Simulation summary

compound; case; theory; remark; result
β-Si3N4(0001) with 6.0 × 10¹⁴ NH2/cm² and 6.0 × 10¹⁴ NH/cm²; "etch step (*N)2SnF2 + HCl(g) → (*N)SnClF2 + *NH (HCl breaking the Sn-N back bond; once the site has reacted with 1 HF; Sn in place of the reacting Si atom; the site also has a dative bond to *NH2), supercell cross-section 1.50 nm²"; transition-state theory on rev-vdW-DF2//r2SCAN+rVV10; "r2SCAN+rVV10 missed its lab check on barriers; a higher saddle may lie on the way; a lower adsorbed state, with the proton already passed, may exist; a proton is already shared or passed in the adsorbed state"; "log10 k (k in s⁻¹, reaction from the adsorbed state, 25 °C) -34.4; log10 k (k in s⁻¹, reaction from the adsorbed state, 250 °C) -14.3; log10 k (k in s⁻¹, reaction from the adsorbed state, 600 °C) -3.5"
α-cristobalite SiO2(101) with single silanols (one OH per surface Si) at 4.9 per nm²; "reaction O-Hf(MeCp)2(OMe)* + O3 → O-Hf(MeCp)(OMe)(MeCpO3)* (oxidant's insertion; following O-H* + Hf(MeCp)2Me(OMe) → O-Hf(MeCp)2(OMe)* + CH4; the grafted Hf is bonded to one O of the surface), periodic surface cell, 1.63 nm²"; transition-state theory on rev-vdW-DF2//r2SCAN+rVV10; "not checked against measurements; one determinant describes ozone poorly"; "log10[k(100 °C)/s⁻¹], starting from an intermediate 11.1; log10[k(200 °C)/s⁻¹], starting from an intermediate 11.4; log10[k(300 °C)/s⁻¹], starting from an intermediate 11.7; log10[k(400 °C)/s⁻¹], starting from an intermediate 11.8"
H-covered Si(001)-2×1, strained by −3.0% in its plane; reaction H* + H* → H2(g) (recombinative desorption) with one atom from each of two neighbouring top atoms that aren't dimerised (SiH-H and SiH-H), 2.22 nm² cell; transition-state theory on ωB97M-V//r2SCAN+rVV10 with a CCSD(T) cluster correction; "r2SCAN+rVV10 missed its lab check on barriers; a lower path may exist"; "log10 of k in 1/s for the activated step at a temperature of 400 °C -8.2; log10 of k in 1/s for the activated step at a temperature of 600 °C -3.2; log10 of k in 1/s for the activated step at a temperature of 800 °C -0.1; log10 of k in 1/s for the activated step at a temperature of 1000 °C 2.1"
otherwise H-covered Si(001)-2×1; reaction GeCl4(g) → GeCl3* + Cl* (dissociative adsorption) at the two atoms of one dimer (bare Ge and bare Ge), 2.36 nm² cell; transition-state theory on HSE06-D3(BJ)//r2SCAN+rVV10 with a ωB97M-V cluster correction; r2SCAN+rVV10 missed its lab check on barriers; "log10 of the surface reaction rate constant in s⁻¹, starting from the adsorbed state, at 800 °C 10.9; log10 of the surface reaction rate constant in s⁻¹, starting from the adsorbed state, at 1000 °C 11.1"
4H-SiC(11-20) with H on all other sites; "reaction BH2* → BH* + H* (decomposition of an adsorbed fragment; the group's H moves to a surface C atom that is bonded to its site) at two bonded surface atoms (Si-BH2 and bare C), periodic surface cell, 1.07 nm²"; transition-state theory on HSE06-D3(BJ)//r2SCAN+rVV10; "r2SCAN+rVV10 missed its lab check on barriers; other bonds change too; the surface rearranged as it relaxed"; "log10 k (s⁻¹) for barrier crossing from the initial state of the path, 1100 °C 6.3; log10 k (s⁻¹) for barrier crossing from the initial state of the path, 1350 °C 7.4; log10 k (s⁻¹) for barrier crossing from the initial state of the path, 1600 °C 8.2"
(OH + H)/Ge(100)-(2×1) (one pair on each dimer, every OH on the same side of the row); etch step (*Ge)2(*GeH)Ge(OH) + HCl(g) → (*Ge)2(*GeH)GeCl + H2O(g) (HCl replacing OH), at the Ge that starts bonded to O at 1.80, Ge at 2.44, Ge at 2.45 and Ge at 2.52 Å, whose 1.80 Å bond breaks, 1.28 nm² cell; transition-state theory on r2SCAN+rVV10; "this method missed its lab check on barriers; a higher saddle may lie on the way; the saddle covers only a later part of the step"; "log₁₀ k at 25 °C (barrier crossing from the start of the path, k in s⁻¹) 10.4; log₁₀ k at 250 °C (barrier crossing from the start of the path, k in s⁻¹) 11.4; log₁₀ k at 600 °C (barrier crossing from the start of the path, k in s⁻¹) 12.0"